First-principles data

[rev-vdW-DF2//r²SCAN+rVV10] methylated a-SiO2 representing SiOCH, with surface densities of 2.8 nm⁻² for Si-CH3 and 1.4 nm⁻² for OH, reaction O-H* + Si2Cl6 → O-SiCl3* + SiHCl3, simulation cell cross-section 1.45 nm² (remark: not checked against measurements; one patch of a glass that a learned potential made; the slab may have a lower form): reaction energy from the separated reactants to the adsorbed products = -1.76 eV, reaction energy to the fully separated products, referenced to the separated reactants = -1.29 eV, energy of desorption of the volatile product = 0.47 eV
[r²SCAN+rVV10//rev-vdW-DF2] CH2CH* dissociation into CH2* and CH* on W(110) (remark: not checked against measurements): reaction energy for separately adsorbed reactants and products = -0.79 eV
[optB88-vdW//rev-vdW-DF2] elementary step CH2CH* + O* → CH2C* + OH* on Mo(110) (remark: not checked against measurements): reaction energy for separately adsorbed reactants and products = 0.90 eV
[rev-vdW-DF2//r²SCAN+rVV10] hydroxylated monoclinic ZrO2(-111) with 4.5×10¹⁴ cm⁻² bridging OH groups, reaction O-H* + O-Zr(NMe2)3* → (O)2Zr(NMe2)2* + HNMe2 (later ligand exchange; following O-H* + Zr(NMe2)4 → O-Zr(NMe2)3* + HNMe2; the grafted Zr is bonded to two O of the surface), periodic surface cell, 1.33 nm² (remark: not checked against measurements): ΔEr at the best site identified, products at infinite separation = 0.71 eV, reaction energy to the adsorbed products, before desorption = 0.47 eV
[r²SCAN+rVV10//rev-vdW-DF2] Co(CO)2* fragmentation step giving Co(CO)* + CO* on a CoAl(110) slab with an Al/Co mixed termination (remark: this method puts whole depositions too far uphill; the energy of spin polarization is rev-vdW-DF2's; the slab's lower magnetic state isn't used): reaction energy for separately adsorbed reactants and products = 0.18 eV
[rev-vdW-DF2] surface reaction COOH_ads → CO2_ads + H_ads on Ru(0001) with 11.8 × 10¹⁴ cm⁻² of preadsorbed O, cell cross-section 1.02 nm^2 (remark: not checked against measurements): reaction energy for separately adsorbed reactants and products = -0.19 eV
[r²SCAN+rVV10//rev-vdW-DF2] bond cleavage in SiH4* giving SiH3* + H* on Si-terminated C54-TiSi2(111) after preadsorption of 7.3 Cl atoms nm⁻², cell cross-section 1.36 nm^2 (remark: not checked against measurements; the surface itself rearranges; the layer rearranges into a lower form than its reference; an adsorbed state may be short-lived; the layer has a lower arrangement that the search missed; may include a further rebuilding of the surface): reaction energy for separately adsorbed reactants and products = -0.63 eV
[RPBE//rev-vdW-DF2] dissociation of adsorbed AlH(CH3)2I into AlH(CH3)2* and I* on Al-terminated Al3Ta(110) (remark: this method puts whole depositions too far uphill): reaction energy for separately adsorbed reactants and products = -0.22 eV
[r²SCAN+rVV10//rev-vdW-DF2] reaction Rh(MeCp)* + H* → Rh* + MeCpH* on Rh(211), MeCpH: 1-methylcyclopentadiene (remark: this method puts whole depositions too far uphill; the slab's lower magnetic state isn't used): reaction energy for separately adsorbed reactants and products = 0.47 eV
[rev-vdW-DF2] the reaction CH3CHCH* → CH3CHC* + H* on Al-terminated θ-CuAl2(001) (remark: not checked against measurements): reaction energy for separately adsorbed reactants and products = 0.77 eV
[optB88-vdW//rev-vdW-DF2] splitting of AlH(CH3)F* into AlHF* and CH3* on the RuAl(100) surface with aluminum as the outermost layer (remark: this method puts whole depositions too far uphill): reaction energy for separately adsorbed reactants and products = 0.60 eV
[HSE06-D3(BJ)//r²SCAN+rVV10] Cu2O(100) with bridging OH at an areal density of 5.6/nm², standing in for copper's native oxide, reaction Ru(tmm)(CO)3 → C7H5O3Ru* + H* (by C-H scission; Ru(tmm)(CO)3 = tricarbonyl(trimethylenemethane)ruthenium), simulation cell cross-section 1.43 nm² (remark: not checked against measurements): reaction energy from the separated reactants to the adsorbed products, with the surface annealed = -0.29 eV
[optB88-vdW//r²SCAN+rVV10] bare Cu(111), reaction [C5H7O2]* + HfCp(NMe2)3 → NMe2* + [C5H7O2]Hf(C5H5)(NMe2)2* (HfCp(NMe2)3 = (cyclopentadienyl)tris(dimethylamido)hafnium) at a full inhibitor layer of acetylacetone (enol) (bound by Hacac → C5H7O2* + ½ H2; 2.7 per nm²), 1.48 nm² cell (remark: not checked against measurements; a product has no bond to the surface, and might desorb): reaction energy from the separated reactants to the adsorbed products = -1.75 eV
[optB88-vdW//rev-vdW-DF2] bond-breaking step that turns adsorbed CoH(PF3) into adsorbed Co(PF3) plus hydrogen adatom on Co/Si-terminated CoSi(100) (remark: this method puts whole depositions too far uphill): reaction energy for separately adsorbed reactants and products = 0.44 eV
[optB88-vdW//r²SCAN+rVV10] a-HfO2 (6.7 OH/nm²), reaction [C4H9S]* + MoO2Cl2 → Cl* + [C4H9S]MoO2Cl at a full inhibitor layer of butanethiol (bound by BuSH + OH* → C4H9S* + H2O; 3.3 per nm²), simulation cell cross-section 1.19 nm² (remark: not checked against measurements; one patch of a glass that a learned potential made; the separated products may be too high): reaction energy to the fully separated products, referenced to the separated reactants = -0.16 eV
[r²SCAN+rVV10//rev-vdW-DF2] dissociation of adsorbed SiCl2OC(CH3)(CHC(CH3)(O)) into adsorbed acetylacetonate (acac) and adsorbed SiCl2 on the Ni/Si-terminated (111) surface of NiSi, acac: acetylacetonate (remark: not checked against measurements; the surface itself rearranges): reaction energy for separately adsorbed reactants and products = 0.20 eV